When Ca2NiIrO6 (#12) is calculated with r²SCAN+U, the hole effective mass m_h* at 11° from the (001) normal is 1.2 m₀, the hole eff. mass (b direction) is 2.5 m₀ and the effective hole mass along a direction 11° from the a axis is 6.0 m₀.

When K4CdPd3O8 (#12) is calculated with r2SCAN meta-GGA, the hole effective mass at 9° from the a* axis is 1.0 m₀, the hole eff. mass (b direction) is 2.9 m₀ and the hole band mass in a direction inclined at 9° to [001] is 5.1 m₀.

When Na3CrNp2S6 (#12) is calculated with r2SCAN meta-GGA, the hole eff. mass (b direction) is 1.6 m₀, the hole effective mass at 4° from the a* axis is 1.9 m₀ and the hole band mass in a direction inclined at 4° to [001] is 9.5 m₀.

When Li2PbSiSe3S (#8) is calculated with r2SCAN meta-GGA, the hole effective mass at 11° from the a* axis is 0.58 m₀, the hole eff. mass (b direction) is 0.59 m₀ and the hole band mass in a direction inclined at 11° to [001] is 1.6 m₀.

We ran r²SCAN+U on FeV(P2O7)2 (#1) and found that its hole mass along an axis tilted 5° from [01−1] is 2.8 m₀ and its effective hole mass along a direction 15° from the a axis is 3.5 m₀.

We ran r2SCAN meta-GGA on BaPdV2O8 (#147) and found that its hole effective mass in the ab plane is 5.1 m₀ and its c-axis hole effective mass is 1.8 m₀.

When LiCaPuO5 (#15) is calculated with r2SCAN meta-GGA, the hole effective mass m_h* at 7° from the (001) normal is 13 m₀ and the hole mass transverse to that direction is 2.4 m₀.

We ran r2SCAN meta-GGA on Ca6SeS5 (#12) and found that its hole mass along an axis tilted 3° from [10−1] is 0.89 m₀ and its hole mass transverse to that direction is 0.87 m₀.

When CuCr(NH3)4O4 (C2/c) is calculated with r²SCAN+rVV10, the hole eff. mass (b direction) is 32 m₀ and the effective hole mass along a direction 2° from the a axis is 36 m₀.

We ran r2SCAN meta-GGA on CsP2AtO8 (#12) and found that its hole mass along an axis tilted 17° from [10−1] is 2.7 m₀, its hole mass along an axis tilted 13° from [101] is 4.5 m₀ and its hole eff. mass (b direction) is 4.6 m₀.

We ran r²SCAN+rVV10 on C16H30N4O2S2 (P-1) and found that its [1−10] hole mass is 4.0 m₀.

We ran r2SCAN meta-GGA on SrCeV2O8 (#119) and found that its hole effective mass in the ab plane is 3.3 m₀ and its c-axis hole effective mass is 6.0 m₀.